| Crystal | Symmetry | System | Functional | Remark | Perpendicular strain ε⊥ along the (0001) normal [%] |
|---|---|---|---|---|---|
| LaGa2 | P6/mmm | -1.5% biaxial strain in the (0001) plane | DFT-PBEsol | - | 1.134 |
| Mn3Ni6InGa2 | P-3m1 | +2.4% biaxial strain in the (0001) plane | DFT-PBE | - | -1.442 |
| ordered W0.5Mo0.5Te2 | P-6m2 | -1.6% biaxial strain in the (0001) plane | rev-vdW-DF2 | - | 0.815 |
| Li2FeNi3O8 | R-3m | +1.5% biaxial strain in the (0001) plane | DFT (LDA) | - | -1.116 |
| ZrTi3N4 | R-3m | +0.8% biaxial strain in the (0001) plane | DFT-PBEsol | - | -0.611 |
| ordered Cd0.5Zn0.5O | P3m1 | -1.5% biaxial strain in the (0001) plane | DFT-PBEsol | - | 1.434 |
| Ti12BCSi4 | P-62m | +0.8% biaxial strain in the (0001) plane | DFT-PBE | - | -0.589 |
| Li2ZrMoO4 | P-6m2 | -1.5% biaxial strain in the (0001) plane | DFT-PBEsol | doubtful | 0.817 |